Relaxed structures from a DFT study of an In vacancy near the interface of Al2O3 on In-terminated InP(001)

They can include metastable forms and reference structures, such as a clean host or a free molecule. Learned potentials proposed many of the starting structures, and made any amorphous part.

A periodic cell (Al58H2In55O98P48, charge -2, net moment 1 μB), relaxed in HSE06:
261
Lattice="11.8136 0 0 0 11.8136 0 0.3338 0.4991 31.6408" pbc="T T T"
In 6.419 5.718 0.009
In 0.502 0.139 0.072
In 8.969 3.068 0.144
O 7.854 10.812 0.097
In 2.732 3.321 0.24
In 11.482 6.307 0.163
In 6.064 0.027 0.438
In 8.907 9.22 0.897
In 2.922 9.095 0.978
P 4.512 4.741 1.568
P 7.416 1.768 1.703
P 10.282 4.647 1.696
P 1.534 1.707 1.826
P 1.354 7.414 1.837
P 7.309 7.474 1.776
P 10.629 10.764 1.857
P 4.542 10.626 2.042
In 8.964 0.295 3.217
In 11.811 3.19 3.198
In 5.897 3.26 3.158
In 3.054 6.071 3.228
In 8.842 6.082 3.266
In 0.036 9.102 3.323
In 2.967 0.319 3.396
In 5.968 8.979 3.379
P 4.536 1.764 4.747
P 1.541 4.611 4.687
P 7.381 4.625 4.746
P 10.358 7.569 4.719
P 7.497 10.557 4.688
P 10.367 1.76 4.755
P 4.419 7.569 4.79
P 1.546 10.545 4.796
In 5.996 0.209 6.191
In 11.84 0.232 6.218
In 3.001 3.175 6.232
In 0.069 6.109 6.183
In 8.921 9.073 6.22
In 8.881 3.186 6.25
In 5.942 6.107 6.252
In 2.996 9.08 6.292
P 1.53 1.686 7.686
P 7.437 1.675 7.706
P 4.47 4.633 7.714
P 10.401 4.653 7.678
P 1.507 7.578 7.703
P 7.433 7.604 7.685
P 10.387 10.547 7.69
P 4.511 10.566 7.689
In 3.01 0.211 9.185
In 8.92 0.201 9.199
In 5.955 3.153 9.198
In 11.864 3.16 9.182
In 2.994 6.107 9.194
In 8.934 6.135 9.173
In 5.959 9.071 9.194
In 11.842 9.058 9.195
P 7.46 4.647 10.617
P 4.484 7.57 10.638
P 1.512 10.546 10.628
P 4.478 1.682 10.659
P 10.41 1.673 10.653
P 1.514 4.64 10.655
P 10.394 7.576 10.68
P 7.447 10.531 10.653
In 5.982 0.21 12.143
In 2.991 3.166 12.147
In 8.942 3.186 12.123
In 5.997 6.113 12.14
In 2.954 9.025 12.099
In 11.877 6.097 12.2
In 8.898 9.046 12.174
In 11.864 11.996 12.181
P 4.485 10.47 13.489
P 1.515 1.708 13.62
P 7.475 1.714 13.562
P 4.514 4.623 13.571
P 1.541 7.579 13.648
P 7.438 7.568 13.644
P 10.375 10.509 13.626
P 10.399 4.61 13.656
In 3.049 11.946 14.951
In 8.948 0.269 15.101
In 5.991 3.164 15.077
In 3.183 6.192 15.106
In 5.864 9.025 15.114
In 11.77 3.072 15.215
In 8.938 6.099 15.177
In 11.739 8.91 15.171
P 4.695 1.39 16.416
P 1.708 4.557 16.444
P 1.331 10.708 16.356
P 7.27 10.716 16.439
P 7.446 4.551 16.646
P 10.511 1.455 16.709
P 10.469 7.401 16.742
P 4.346 7.76 16.685
In 8.805 9.069 17.524
In 3.084 2.803 17.61
In 6.199 6.488 17.811
In 8.888 2.86 18.086
O 1.446 7.925 18.254
In 6.042 12.063 18.431
In 1.304 5.977 18.459
O 7.26 8.079 18.575
In 0.897 11.854 18.56
O 1.549 1.984 18.826
O 7.724 1.353 19.145
O 4.375 3.317 19.15
H 9.557 3.888 19.302
O 8.566 10.201 19.375
O 2.304 10.46 19.424
Al 1.284 8.948 19.608
O 4.287 0.678 19.749
O 3.207 5.928 19.69
O 5.526 10.218 19.783
O 0.698 4.582 19.942
O 5.938 5.882 19.893
Al 7.054 9.273 19.864
O 11.362 9.318 19.931
Al 4.531 4.822 19.975
O 11.495 11.765 20.207
Al 1.095 2.898 20.251
Al 10.064 10.632 20.301
Al 3.843 10.847 20.267
Al 4.34 2.226 20.726
O 11.882 7.031 20.834
Al 7.913 1.415 20.941
O 11.39 2.462 21.033
O 2.35 8.419 21.002
O 6.205 2.186 21.123
O 2.562 2.922 21.249
Al 3.006 6.836 21.162
O 9.473 0.478 21.364
Al 0.415 5.496 21.414
O 7.113 8.239 21.363
Al 6.148 6.717 21.468
Al 10.977 8.377 21.503
O 4.712 4.035 21.566
O 9.568 9.592 21.649
O 8.479 3.067 21.698
Al 11.315 0.791 21.826
O 3.194 10.682 22.019
Al 10.209 3.252 22.115
Al 6.658 3.679 22.099
O 4.492 6.891 22.106
O 2.099 5.646 22.18
O 7.247 11.971 22.152
O 4.226 1.222 22.36
O 10.868 4.883 22.387
O 6.881 5.454 22.503
O 1.194 0.901 22.58
Al 3.04 4.066 22.585
O 9.819 7.416 22.629
Al 2.147 9.297 22.558
Al 8.428 8.59 22.654
O 0.341 9.148 22.653
Al 5.902 1.098 22.795
Al 8.899 11.531 23.003
Al 2.825 12.155 23.006
O 10.787 11.513 23.284
O 10.916 2.328 23.464
O 6.447 2.702 23.564
Al 10.202 6.034 23.609
O 2.832 8.105 23.734
O 1.567 3.727 23.768
O 4.109 4.743 23.867
Al 3.763 6.556 23.922
O 8.472 9.997 23.854
Al 0.974 2.053 23.954
O 7.554 7.72 24.016
Al 11.76 10.264 23.977
O 8.752 1.124 24.17
Al 7.198 6.021 24.197
O 1.768 10.355 24.252
O 8.887 5.212 24.431
O 6.074 0.469 24.596
O 2.745 1.242 24.56
O 11.662 6.366 24.586
Al 7.256 1.767 24.789
Al 1.132 5.112 24.847
O 5.239 6.845 24.849
Al 10.226 1.647 25.087
Al 2.36 8.965 25.206
Al 8.125 8.972 25.273
O 12.014 1.468 25.427
Al 4.99 4.605 25.381
O 6.734 4.798 25.399
O 2.565 5.957 25.373
O 10.966 9.581 25.403
O 6.312 9.592 25.596
O 9.4 7.615 25.753
Al 8.456 4.155 25.89
Al 11.318 7.779 25.851
O 10.141 3.335 25.99
Al 5.365 8.174 26.024
Al 3.657 1.425 26.06
O 4.566 3.003 26.134
Al 6.039 11.274 26.056
O 7.754 2.526 26.242
O 3.687 8.757 26.333
O 0.988 4.309 26.444
O 1.209 8.32 26.357
O 9.689 0.488 26.502
O 4.538 11.852 26.763
O 8.555 9.744 26.882
Al 10.233 10.537 26.862
Al 0.721 0.999 26.995
O 4.458 5.355 27.012
Al 2.575 5.109 27.121
Al 11.371 3.604 27.23
O 11.057 6.563 27.193
Al 9.294 6.668 27.225
O 6.516 7.484 27.243
O 12.026 11.201 27.235
O 2.359 1.459 27.312
O 8.603 5.077 27.433
O 6.901 12.108 27.419
Al 8.385 1.322 27.585
Al 2.564 8.107 27.715
Al 4.77 3.673 27.881
O 11.515 2.017 28.054
O 1.897 6.447 28.097
Al 7.639 8.884 28.237
Al 5.512 6.353 28.256
O 3.03 3.819 28.357
O 10.793 9.445 28.411
Al 12.058 6.152 28.543
O 4.12 7.58 28.527
Al 5.356 12.208 28.533
O 4.851 2.11 28.632
O 6.12 4.654 28.634
O 8.814 7.494 28.652
O 6.089 9.704 28.656
O 8.523 2.71 28.751
O 11.647 4.45 28.812
O 1.977 9.554 28.834
Al 0.384 10.39 28.759
Al 3.034 1.952 28.936
Al 7.846 4.284 28.899
O 9.179 12.167 29.054
O 3.665 11.974 29.342
Al 10.641 1.241 29.415
Al 5.148 8.571 29.561
Al 9.992 8.419 29.661
O 8.474 9.569 29.739
O 11.46 7.123 29.807
O 6.063 7.095 29.941
O 11.772 11.728 29.899
Al 3.002 10.524 29.953
Al 8.005 11.224 29.975
O 6.416 12.064 30.026
O 1.711 2.168 30.142
Al 0.543 3.508 30.165
O 8.082 4.843 30.621
O 10.879 2.509 30.719
O 4.142 9.389 30.701
H 4.24 3.052 30.849
O 1.257 4.741 31.202
O 10.344 8.442 31.418
O 2.098 10.848 31.419

A periodic cell (Al58H2In55O98P48, charge +1), relaxed in HSE06:
261
Lattice="11.8136 0 0 0 11.8136 0 0.3338 0.4991 31.6408" pbc="T T T"
In 6.414 5.715 0.012
In 0.503 0.125 0.077
O 7.889 10.831 0.11
In 8.97 3.076 0.166
In 2.739 3.33 0.248
In 11.484 6.319 0.177
In 6.08 0.02 0.452
In 8.922 9.225 0.925
In 2.923 9.085 0.976
P 4.523 4.736 1.578
P 7.424 1.765 1.717
P 10.296 4.648 1.705
P 1.546 1.7 1.822
P 7.32 7.47 1.777
P 1.363 7.408 1.851
P 10.648 10.765 1.877
P 4.548 10.612 2.039
In 8.977 0.297 3.223
In 11.828 3.185 3.195
In 5.91 3.256 3.164
In 3.07 6.069 3.232
In 8.853 6.079 3.269
In 0.055 9.099 3.333
In 2.982 0.313 3.39
In 5.976 8.969 3.377
P 1.561 4.604 4.691
P 10.375 7.563 4.729
P 7.51 10.547 4.689
P 4.552 1.754 4.753
P 10.387 1.757 4.765
P 7.399 4.619 4.757
P 4.438 7.56 4.807
P 1.568 10.54 4.809
In 6.013 0.198 6.18
In 11.859 0.228 6.211
In 3.022 3.17 6.222
In 8.901 3.182 6.247
In 0.096 6.105 6.172
In 8.936 9.068 6.209
In 5.966 6.099 6.253
In 3.017 9.074 6.294
P 1.552 1.684 7.691
P 7.46 1.658 7.711
P 4.497 4.617 7.724
P 10.434 4.646 7.681
P 1.534 7.566 7.721
P 7.461 7.597 7.7
P 10.401 10.541 7.693
P 4.535 10.56 7.705
In 3.033 0.215 9.165
In 8.938 0.189 9.19
In 5.977 3.127 9.181
In 11.891 3.157 9.165
In 3.032 6.095 9.187
In 8.982 6.135 9.151
In 5.982 9.06 9.185
In 11.858 9.056 9.17
P 7.523 4.611 10.59
P 1.515 10.562 10.619
P 4.502 1.665 10.684
P 10.441 1.662 10.66
P 1.552 4.618 10.668
P 4.518 7.56 10.656
P 10.434 7.573 10.699
P 7.469 10.52 10.675
In 2.952 9.04 12.04
In 3.013 3.145 12.146
In 8.984 3.169 12.101
In 6.072 6.065 12.066
In 5.992 11.994 12.143
In 0.142 6.112 12.175
In 8.929 9.041 12.158
In 11.886 12.002 12.17
P 4.543 4.65 13.536
P 4.468 10.439 13.507
P 7.498 1.709 13.569
P 10.466 4.613 13.636
P 7.486 7.523 13.634
P 1.571 1.652 13.681
P 1.591 7.612 13.666
P 10.396 10.514 13.652
In 5.904 3.102 14.983
In 3.585 6.562 14.987
In 5.687 8.765 15.019
In 3.04 11.849 15.022
In 9.063 6.139 15.108
In 11.785 8.956 15.14
In 8.841 11.968 15.07
In 11.903 3.158 15.151
P 2.033 4.679 16.264
P 4.718 1.352 16.42
P 7.116 10.57 16.395
P 7.541 4.472 16.501
P 10.422 1.579 16.626
P 1.442 10.54 16.622
P 10.523 7.432 16.775
In 8.801 9.095 17.461
In 3.124 2.777 17.595
P 2.756 9.211 17.872
In 8.876 2.887 18.137
In 6.887 6.145 18.141
In 0.292 0.423 18.213
In 1.548 5.815 18.354
O 1.597 8.081 18.381
In 6.092 12.058 18.404
O 7.254 8.049 18.573
O 1.475 2.075 18.736
O 7.747 1.366 19.138
O 4.369 3.356 19.149
O 2.842 10.142 19.145
H 9.45 4.03 19.299
O 8.562 10.202 19.32
O 4.33 0.693 19.728
O 3.275 6.031 19.672
O 5.652 10.252 19.831
O 0.717 4.653 19.898
Al 0.837 8.459 19.935
Al 7.113 9.262 19.891
Al 4.536 4.83 20.01
O 6.008 5.824 19.982
O 11.15 9.291 19.991
O 11.485 11.752 20.124
Al 1.095 2.93 20.224
Al 9.975 10.705 20.322
Al 4.023 10.864 20.303
Al 4.357 2.236 20.729
O 11.808 7.106 20.775
Al 7.894 1.442 20.95
O 11.368 2.502 20.967
O 2.243 8.384 21.025
O 6.208 2.237 21.107
O 2.552 2.934 21.221
Al 3.039 6.859 21.218
O 9.463 0.495 21.312
Al 0.39 5.537 21.388
O 7.111 8.22 21.37
O 4.67 4.05 21.588
Al 6.158 6.715 21.564
Al 10.775 8.444 21.616
O 8.48 3.088 21.693
O 9.412 9.674 21.689
Al 11.31 0.822 21.793
O 3.134 10.679 21.916
Al 10.208 3.282 22.108
Al 6.674 3.68 22.143
O 2.06 5.66 22.115
O 4.505 6.917 22.12
O 7.238 11.98 22.125
O 4.238 1.177 22.32
O 10.829 4.947 22.336
O 1.184 0.922 22.529
Al 3.006 4.077 22.595
O 6.864 5.445 22.567
O 9.732 7.431 22.64
O 0.271 9.143 22.634
Al 2.1 9.311 22.574
Al 8.325 8.625 22.728
Al 5.897 1.073 22.832
Al 8.887 11.513 22.997
Al 2.802 12.159 22.963
O 10.78 11.497 23.204
O 10.919 2.324 23.415
O 6.433 2.677 23.575
Al 10.146 6.05 23.646
O 1.535 3.746 23.744
O 2.804 8.101 23.713
Al 0.97 2.051 23.944
O 4.075 4.753 23.886
O 8.432 10.016 23.907
Al 3.732 6.561 24.037
O 7.512 7.728 24.046
Al 11.728 10.283 23.985
O 8.758 1.13 24.13
O 1.752 10.349 24.187
Al 7.123 6.04 24.279
O 8.842 5.219 24.447
O 2.729 1.242 24.517
O 6.086 0.436 24.584
O 11.633 6.375 24.563
Al 7.264 1.737 24.801
Al 1.094 5.118 24.866
O 5.249 6.872 24.859
Al 10.208 1.657 25.093
Al 2.338 8.968 25.201
Al 8.096 8.976 25.33
O 11.996 1.426 25.389
Al 4.971 4.506 25.389
O 6.7 4.759 25.418
O 2.523 5.985 25.37
O 10.94 9.59 25.391
O 6.298 9.584 25.614
O 9.384 7.61 25.753
Al 8.444 4.144 25.905
Al 11.295 7.791 25.87
O 10.149 3.345 25.959
Al 3.621 1.383 26.059
O 4.551 2.937 26.128
Al 5.352 8.18 26.078
Al 6.02 11.26 26.07
O 7.768 2.51 26.233
O 1.183 8.331 26.337
O 3.662 8.758 26.311
O 0.979 4.294 26.437
O 9.665 0.484 26.477
O 4.506 11.817 26.738
O 8.544 9.743 26.911
Al 10.214 10.543 26.888
Al 0.683 0.992 26.988
O 4.435 5.31 26.982
Al 2.559 5.09 27.145
Al 11.351 3.611 27.242
O 11.047 6.554 27.189
Al 9.28 6.662 27.241
O 6.536 7.448 27.229
O 12.002 11.19 27.229
O 2.326 1.437 27.297
O 8.599 5.065 27.439
O 6.876 12.11 27.41
Al 8.373 1.304 27.596
Al 2.547 8.103 27.713
Al 4.753 3.64 27.892
O 11.476 2.011 28.029
O 1.879 6.447 28.087
Al 5.519 6.322 28.244
Al 7.634 8.875 28.27
O 3.013 3.794 28.35
O 10.78 9.435 28.409
O 4.128 7.56 28.468
O 4.829 2.079 28.632
O 6.111 4.625 28.613
Al 12.043 6.152 28.556
O 6.061 9.673 28.626
Al 5.346 12.182 28.553
O 8.517 2.695 28.741
O 8.811 7.489 28.666
O 11.648 4.445 28.813
O 1.962 9.538 28.817
Al 0.37 10.385 28.764
Al 3.011 1.92 28.937
Al 7.837 4.265 28.913
O 9.182 12.147 29.034
O 3.65 11.944 29.328
Al 10.632 1.244 29.422
Al 5.13 8.542 29.548
Al 9.989 8.416 29.68
O 11.445 7.121 29.815
O 8.458 9.562 29.757
O 6.047 7.068 29.925
O 11.764 11.727 29.893
Al 2.987 10.498 29.95
Al 8.024 11.224 29.999
O 6.42 12.034 30.032
O 1.688 2.149 30.131
Al 0.539 3.506 30.181
O 8.071 4.829 30.624
O 10.867 2.514 30.715
O 4.118 9.349 30.684
H 4.224 3.076 30.824
O 1.262 4.742 31.202
O 10.358 8.461 31.428
O 2.087 10.827 31.412

A periodic cell (Al58H2In55O98P48, charge -3), relaxed in HSE06:
261
Lattice="11.8136 0 0 0 11.8136 0 0.3338 0.4991 31.6408" pbc="T T T"
In 6.42 5.718 0.017
In 0.497 0.142 0.079
In 8.97 3.068 0.144
O 7.843 10.811 0.093
In 2.732 3.319 0.24
In 11.478 6.316 0.165
In 6.059 0.036 0.433
In 8.902 9.226 0.895
In 2.921 9.106 0.988
P 4.506 4.748 1.567
P 7.41 1.776 1.699
P 10.278 4.654 1.693
P 1.527 1.715 1.828
P 1.35 7.424 1.836
P 7.306 7.482 1.775
P 10.621 10.773 1.856
P 4.54 10.641 2.044
In 8.958 0.307 3.22
In 11.808 3.202 3.202
In 5.893 3.27 3.159
In 3.05 6.081 3.23
In 8.839 6.093 3.267
In 11.845 9.115 3.325
In 2.963 0.331 3.4
In 5.967 8.991 3.382
P 4.53 1.779 4.744
P 1.535 4.626 4.686
P 7.375 4.639 4.741
P 10.352 7.584 4.714
P 7.492 10.571 4.686
P 10.359 1.775 4.753
P 4.412 7.585 4.786
P 1.539 10.559 4.793
In 5.988 0.225 6.195
In 11.834 0.249 6.222
In 2.996 3.19 6.236
In 11.877 6.128 6.186
In 8.917 9.089 6.223
In 8.874 3.204 6.253
In 5.937 6.123 6.254
In 2.99 9.097 6.295
P 1.522 1.704 7.682
P 7.427 1.696 7.7
P 4.462 4.652 7.707
P 10.392 4.676 7.672
P 1.497 7.601 7.699
P 7.426 7.623 7.679
P 4.502 10.586 7.686
P 10.38 10.566 7.686
In 2.998 0.229 9.194
In 8.909 0.222 9.201
In 5.945 3.173 9.203
In 11.858 3.186 9.183
In 2.987 6.13 9.195
In 8.927 6.159 9.18
In 5.954 9.093 9.198
In 11.835 9.082 9.205
P 10.397 1.701 10.636
P 1.505 4.669 10.644
P 7.449 4.67 10.612
P 4.479 7.593 10.627
P 1.504 10.566 10.633
P 7.438 10.555 10.648
P 4.466 1.705 10.654
P 10.383 7.603 10.68
In 2.976 3.193 12.148
In 8.933 3.209 12.124
In 5.988 6.139 12.145
In 2.954 9.04 12.116
In 5.963 0.225 12.151
In 11.847 0.216 12.184
In 11.88 6.134 12.21
In 8.891 9.078 12.19
P 7.456 1.742 13.55
P 4.453 10.517 13.492
P 1.492 1.747 13.602
P 10.389 4.642 13.64
P 4.501 4.65 13.563
P 7.413 7.606 13.643
P 10.363 10.551 13.621
P 1.519 7.619 13.653
In 2.921 11.923 14.987
In 8.928 0.3 15.098
In 5.974 3.187 15.078
In 3.161 6.222 15.101
In 5.809 9.055 15.121
In 11.743 3.086 15.207
In 8.954 6.155 15.162
In 11.828 9.101 15.234
P 4.687 1.386 16.369
P 1.711 4.545 16.43
P 7.258 10.721 16.432
P 1.731 10.396 16.524
P 7.47 4.568 16.615
P 10.49 1.476 16.705
P 10.503 7.465 16.687
P 4.345 7.744 16.709
In 8.798 9.064 17.497
In 3.085 2.776 17.596
In 6.211 6.471 17.785
In 8.882 2.873 18.067
O 1.453 7.881 18.323
In 0.9 11.815 18.422
In 6.028 12.073 18.398
In 1.313 5.939 18.453
O 7.264 8.064 18.563
O 1.555 1.953 18.811
O 7.723 1.348 19.129
O 4.381 3.297 19.143
H 9.519 3.891 19.312
O 8.573 10.175 19.366
O 2.293 10.47 19.517
Al 1.302 8.957 19.632
O 3.218 5.9 19.694
O 4.309 0.663 19.753
Al 7.054 9.258 19.85
O 5.529 10.196 19.794
O 0.708 4.552 19.949
O 5.951 5.864 19.888
Al 4.547 4.802 19.963
O 11.37 9.284 19.963
O 11.488 11.748 20.117
Al 1.109 2.862 20.236
Al 10.077 10.595 20.27
Al 3.855 10.835 20.282
Al 4.351 2.213 20.714
Al 7.929 1.397 20.919
O 11.875 7.001 20.89
O 11.411 2.429 21.046
O 2.354 8.397 21.031
O 6.219 2.169 21.118
O 2.573 2.901 21.245
Al 3.014 6.817 21.155
O 9.492 0.462 21.345
Al 0.431 5.463 21.42
O 7.121 8.222 21.358
Al 6.155 6.701 21.458
Al 10.984 8.362 21.523
O 4.728 4.019 21.56
Al 11.343 0.731 21.749
O 8.493 3.045 21.695
O 9.569 9.591 21.657
Al 10.221 3.219 22.119
Al 6.673 3.662 22.086
O 4.501 6.88 22.107
O 3.229 10.665 22.061
O 7.267 11.958 22.143
O 2.118 5.627 22.188
O 4.24 1.222 22.358
O 10.876 4.854 22.386
O 6.898 5.439 22.495
O 1.199 0.877 22.568
Al 3.055 4.043 22.579
O 9.812 7.408 22.648
Al 2.16 9.286 22.572
Al 8.423 8.581 22.651
O 0.35 9.134 22.673
Al 5.92 1.088 22.776
Al 8.921 11.506 22.979
Al 2.84 12.156 23.001
O 10.808 11.501 23.255
O 10.918 2.354 23.503
O 6.469 2.689 23.555
Al 10.219 6.01 23.595
O 1.573 3.706 23.766
O 2.837 8.093 23.753
Al 0.953 2.038 23.935
O 4.115 4.732 23.861
Al 3.757 6.541 23.901
O 8.472 9.984 23.857
O 7.537 7.706 24.02
Al 11.769 10.261 23.983
O 8.771 1.094 24.168
Al 7.237 5.994 24.181
O 1.766 10.343 24.28
O 8.906 5.194 24.433
O 6.086 0.456 24.587
O 2.75 1.238 24.554
O 11.665 6.348 24.59
Al 7.276 1.746 24.771
Al 1.134 5.087 24.844
O 5.208 6.814 24.875
Al 10.231 1.641 25.09
Al 2.356 8.952 25.221
Al 8.119 8.961 25.271
O 12.017 1.44 25.424
Al 4.988 4.655 25.386
O 6.742 4.801 25.399
O 2.566 5.929 25.381
O 10.964 9.574 25.407
O 6.302 9.581 25.6
O 9.393 7.608 25.757
Al 11.315 7.766 25.847
Al 8.456 4.142 25.894
Al 3.661 1.441 26.049
O 10.136 3.32 26.013
Al 5.355 8.159 26.025
Al 6.039 11.27 26.049
O 4.559 3.029 26.134
O 7.754 2.51 26.23
O 0.983 4.295 26.449
O 1.203 8.305 26.369
O 3.681 8.748 26.354
O 9.69 0.48 26.512
O 4.543 11.865 26.755
O 8.549 9.736 26.882
Al 10.231 10.527 26.86
Al 0.727 0.987 26.991
O 4.453 5.366 27.036
Al 2.569 5.102 27.121
Al 11.372 3.592 27.239
O 11.05 6.555 27.197
Al 9.288 6.662 27.228
O 12.029 11.192 27.243
O 2.362 1.46 27.306
O 6.502 7.484 27.257
O 8.596 5.072 27.437
O 6.902 12.096 27.42
Al 8.382 1.316 27.583
Al 2.559 8.098 27.729
Al 4.766 3.676 27.88
O 11.523 2.004 28.058
O 1.892 6.437 28.106
Al 7.63 8.879 28.236
Al 5.502 6.354 28.275
O 3.025 3.815 28.363
O 10.787 9.44 28.414
Al 12.051 6.145 28.545
Al 5.353 12.21 28.524
O 4.849 2.111 28.63
O 6.114 4.655 28.648
O 4.108 7.578 28.557
O 8.506 2.706 28.748
O 8.807 7.489 28.654
O 6.086 9.705 28.667
O 11.641 4.442 28.818
O 1.972 9.547 28.848
Al 0.38 10.382 28.766
Al 3.032 1.95 28.93
Al 7.838 4.282 28.902
O 9.175 12.167 29.062
O 3.662 11.97 29.334
Al 10.644 1.228 29.416
Al 5.145 8.574 29.574
Al 9.984 8.417 29.661
O 8.469 9.566 29.738
O 11.45 7.116 29.808
O 11.769 11.717 29.908
O 6.064 7.1 29.953
Al 2.999 10.526 29.958
Al 7.994 11.221 29.971
O 6.409 12.068 30.023
O 1.712 2.161 30.144
Al 0.545 3.501 30.167
O 8.083 4.843 30.622
O 10.88 2.502 30.719
O 4.143 9.398 30.712
H 4.247 3.042 30.862
O 1.259 4.735 31.201
O 10.344 8.45 31.416
O 2.1 10.858 31.425
